## Mn3Pd3Au2 (Cmmm)
r2SCAN meta-GGA results
formation enthalpy: -0.44 eV atom⁻¹

## Y2Ni5Zn5 (Pmmm)
r2SCAN meta-GGA results
formation enthalpy: -0.40 eV atom⁻¹

## Cu5Si (Amm2)
r2SCAN meta-GGA results
formation enthalpy: 0.00 eV atom⁻¹

## Y5RhS4 (I4/mmm)
r2SCAN meta-GGA results
formation enthalpy: -1.95 eV atom⁻¹

## La2AuSb (Cmcm)
r²SCAN+rVV10 results
formation enthalpy: -1.10 eV atom⁻¹

## Zr3Pd4In2 (P-3m1)
r2SCAN meta-GGA results
formation enthalpy: -0.67 eV atom⁻¹

## Th2FeB10 (Pbam)
r2SCAN meta-GGA results
formation enthalpy: -0.61 eV atom⁻¹

## Sc6SiP2Te3 (C2/m)
r2SCAN meta-GGA results
formation enthalpy: -1.42 eV atom⁻¹

## NH4CuPO4·H2O (P21/c)
r²SCAN+rVV10 results
formation enthalpy: -1.24 eV atom⁻¹

## Cs2NaErF6 double perovskite
r2SCAN meta-GGA results
formation enthalpy: -3.63 eV atom⁻¹

## Cs3BaTc2O8 (P-3m1)
r2SCAN meta-GGA results
formation enthalpy: -1.99 eV atom⁻¹

## La2CuSn6 (Amm2)
r2SCAN meta-GGA results
formation enthalpy: -0.53 eV atom⁻¹

## Rb3Mo10O30 (C2/m)
r²SCAN+U results
formation enthalpy: -2.01 eV atom⁻¹

## K2AgMoBr6 (R-3m)
r²SCAN+U+rVV10 results
formation enthalpy: -1.21 eV atom⁻¹

## KMgPdCl6 (C2)
r²SCAN+rVV10 results
formation enthalpy: -1.53 eV atom⁻¹

## HgCoBr4 (P-42c)
r²SCAN+U+rVV10 results
formation enthalpy: -0.56 eV atom⁻¹